Simulation summary

- an O vacancy near the interface of GeO2 on Ge(001), 1.9 Å into the amorphous GeO2 from interface 1, total charge 0, reaction: Ge-Ge + H2O → Ge-OH + H-Ge: HSE06 (remark: one path at one site in one model; may include a change elsewhere in the stack; more than one step, with one saddle converged; not checked against measurements) apparent activation energy relative to the separated neutral site and gas-phase H$_{2}$O 1.61 eV